Calculated properties

Ag$_{2}$Mg$_{2}$Zn$_{15}$ in No. 166; r²SCAN; ρλ along the worst axis 14.6 ×10⁻¹⁶ Ω m²
CsBa2YBr8 in P2/m; r2SCAN+rVV10; band center ε_4p − E$_{VBM}$ of occupied Br states -1.33 eV